At the PBEsol level, a Bi$_{Mn}$ center in hexagonal CoMnGe (space group P6$_{3}$/mmc) (1 in 12) (remark: doubtful: it relaxed to a cell whose proportions differ from the given one's by over 8%) shows a substitution energy of 3.75 eV.
According to HSE06, a S$_{B}$ center (10-fold site) in molybdenum boride Mo$_{5}$B$_{3}$ (space group Fmmm) (1 in 12) has a substitution energy of 1.18 eV.
According to r2SCAN, a S$_{Se}$ center (site 1 of 2) in Sc$_{8}$C$_{3}$Se$_{4}$O (space group R$\bar{3}$m) (1 in 8) has a density of states within about 0.4 eV of the Fermi level of 0.279 states/eV per atom.
At the HSE06 level, intermetallic Mg$_{4}$Au$_{5}$Cu (space group P4/mmm) shows a bulk modulus of 93 GPa.
At the r2SCAN+SOC level, an intermetallic CaPtAuAl$_{2}$(100) slab (space group P4/nmm) (4.3 Å film) (remark: doubtful: it includes the strain energy of another functional's geometry) shows a surface energy of 1.07 J/m2.
According to SCAN+rVV10, an intermetallic MgScGa(10$\bar{1}$0) slab (space group P6$_{3}$/mmc) (8.2 Å film) has a work function of 3.91 eV.
According to HSE06+D3(BJ), ordered BiI$_{0.5}$Br$_{2.5}$ (space group P1) has a hole mass (harmonic mean over directions) of 1.477 m_e, a shear modulus (Hill average) of 6.84 GPa, a Young's modulus (Hill average) of 17.59 GPa, a highest zone-centre vibration of the computed cell of 167.6 cm⁻¹, an energy of mixing from BiBr3 and BiI3 in the R-3 structure of 3.625 meV/atom and a Poisson's ratio (Hill average) of 0.285.
At the r2SCAN level, an intermetallic La$_{3}$ScZn$_{4}$(110) slab (space group P4/mmm) (9.8 Å film) shows a work function of 3.00 eV.
At the HSE06 level, a Sb$_{Zn}$ center (site 3 of 3) in magnesium mercury zinc sulfide Mg$_{2}$HgZn$_{3}$S$_{6}$ (space group Cm) (1 in 9) shows a calculated gap between filled and empty levels of 1.054 eV, a net spin moment of the cell of 1 μB and a largest spin moment on one atom of 0.517 μB.
According to r2SCAN, ordered Li$_{2}$MgSnSe$_{0.5}$S$_{3.5}$ (space group P1) has an electron effective mass of 0.47 m_e.
At the PBEsol level, an intermetallic RuPdGa$_{2}$(110) slab (space group Fm$\bar{3}$m) (4.3 Å film) shows a calculated band gap of 0.00 eV.
According to TM, CaRuGa2 (space group R-3m) (remark: doubtful: it includes the strain energy of another functional's geometry) has a formation energy of -0.32 eV/atom.